Simulation summary

Calculations on Sr2MgFeO6 in Fm-3m with r²SCAN+U yield a V/N of 12 Å³/atom.